Computed values

[r²SCAN+rVV10] MgZn₃Te₄ (magnesium zinc telluride) (P4̄3m, #215): lattice thermal conductivity along a at 300 K by the Boltzmann equation in r2SCAN = 12.28 W/(m K), lattice thermal conductivity along b at 300 K by the Boltzmann equation in r2SCAN = 12.28 W/(m K), lattice thermal conductivity along c at 300 K by the Boltzmann equation in r2SCAN = 12.28 W/(m K), free path beyond which half of the heat is carried at 300 K by the Boltzmann equation in r2SCAN = 328.0 nm, mean lattice thermal conductivity with one isotope of each element at 300 K by the Boltzmann equation in r2SCAN = 12.67 W/(m K), share of the heat-carrying phonons' scattering that is by four-phonon collisions at 300 K by the Boltzmann equation in r2SCAN = 21.0 %
[TASK] Mg₂InTaO₆ (magnesium indium tantalum oxide) (R3, #146): calculated band gap = 5.17 eV
[a photodiode's simulation (drift-diffusion from r²SCAN+rVV10 and HSE06, with an input set by hand)] KAg₃TeSe (P1̄, #2), wavelength: 780, thickness: 2000, diameter: 20, bias: 3, gap: HSE06, bands: semilocal, electron mobility: 600 (remark: with an input set by hand): photodiode bandwidth = 10.50 GHz, quantum efficiency at 780 nm = 100 %, bandwidth-efficiency product = 10.50 GHz, saturation current density = 990.5 A/cm²
[r²SCAN+rVV10] ScTi₂N (scandium titanium nitride) (Cmmm, #65): width of the hyperbolic range of photon energy = 0.00 eV, chroma C* = 12, lightness L* = 78, redness a* = -1, yellowness b* = 12, least plasma energy over polarisations = 3.22 eV
[an optimally tuned hybrid with spin-orbit coupling] ZnScGaO4 (R3m): calculated band gap = 5.01 eV
[r2SCAN meta-GGA] Tb₃P₂S (Immm, #71): bulk modulus = 95 GPa
[Boltzmann equation in the hybrid HSE06, with Y's mass set to 276] pyrochlore Y₂Ge₂O₇ (Fd3̄m, #227), temperature: 300, grain: 20, mass of: Y, mass: 276.0: share of the lattice thermal conductivity that is tunnelling between modes at 300 K by the Boltzmann equation in HSE06, with one element's mass changed = 10.76 %, share of the heat-carrying phonons' scattering that is by four-phonon collisions at 300 K by the Boltzmann equation in HSE06, with one element's mass changed = 11.5 %, free path beyond which half of the heat is carried at 300 K by the Boltzmann equation in HSE06, with one element's mass changed = 32.8 nm, lattice thermal conductivity along a at 300 K by the Boltzmann equation in HSE06, with one element's mass changed = 5.17 W/(m K), lattice thermal conductivity along b at 300 K by the Boltzmann equation in HSE06, with one element's mass changed = 5.17 W/(m K), lattice thermal conductivity along c at 300 K by the Boltzmann equation in HSE06, with one element's mass changed = 5.17 W/(m K)
[r²SCAN, with independent particles] NdZnIn (P63/mmc): film's extinction coefficient k at 193 nm = 2.17, film's refractive index n at 193 nm = 0.75, thickness for an optical density of 3 at 193 nm = 53 nm
[HSE06+D3] Pb4SnTeS4 (R3m): volume = 26.3 Å³ per atom
[r2SCAN meta-GGA] CaNiSiN (P4/nmm): magnetic moment = 0.00 μB per atom
[r2SCAN meta-GGA] Sc₂InO (scandium indium oxide) (Cmcm, #63), (010) surface: surface energy = 1.02 J/m²
[HSE06 hybrid DFT] Li2Ti3O7 (P21/m): formation energy = -2.97 eV per atom
[r2SCAN meta-GGA] CdZn₂S₃ (cadmium zinc sulfide) (Cmc2₁, #36): volume = 21.3 Å³ per atom
[r2SCAN meta-GGA] Ta3Al (Cmcm): shear modulus = 82 GPa, Young's modulus = 215 GPa
[r2SCAN meta-GGA] AgBS₂ (I4̄2d, #122): shear modulus = 27 GPa, Young's modulus = 73 GPa
[r2SCAN meta-GGA] Th-Zn-Ga compound Th₄ZnGa₃ (Imm2, #44): formation energy = -0.50 eV per atom